perovskite SrHfO3 with 1 Ga for Hf and 1 Ta for Hf in 8 formula units, lowest arrangement found, stress-free, space group P-1, pseudocubic axes a ≤ b ≤ c by r2SCAN+rVV10 (remark: this method missed its lab check) => soft-mode fraction of the ionic dielectric constant along a 0.07
CdZrO3 with the perovskite structure, R3c phase, no external stress, a ≤ b ≤ c in pseudocubic notation by LDA (remark: the same calculation in r2SCAN+rVV10 missed its lab check) => soft-mode fraction of the ionic dielectric constant along a 0.17, soft-mode fraction of the ionic dielectric constant along b 0.17, fraction of the c-axis ionic permittivity due to the soft mode 0.17
BaZrO3 with the perovskite structure, film orientation: (111), biaxial strain: 0%, SG: C2/m, axes: pseudocubic, a ≤ b ≤ c by r2SCAN+rVV10 (remark: this method missed its lab check; its symmetry isn't settled; r2SCAN+rVV10 missed a lab check of how strain shifts anatase's soft mode) => soft-mode fraction of the ionic dielectric constant along a 0.52, soft-mode fraction of the ionic dielectric constant along b 0.52